Calculated properties

Calculations on oxygen vacancy (V_O) close to the interface between amorphous ZrO2 and amorphous Al2O3 (5.6 Å into the amorphous ZrO2 from interface 2, at a site bonded to 3 Zr) with r2SCAN (remark: one site in one model; a nearby site is lower; a lower state of another sort isn't counted; the same calculation in HSE06 missed its lab check) yield a Fermi level above the amorphous ZrO2 VBM at which charge states +1 and 0 have equal formation energy of 3.02 eV.
Calculations on oxygen vacancy (V_O) close to the interface between amorphous ZrO2 and amorphous SiO2 (0.3 Å into the amorphous ZrO2 from interface 1, at a site bonded to 1 Si + 1 Zr) with r2SCAN (remark: one site in one model; a lower structure may be missing; the same calculation in HSE06 missed its lab check) yield a Fermi level above the amorphous ZrO2 VBM at which charge states +2 and 0 have equal formation energy of 2.54 eV.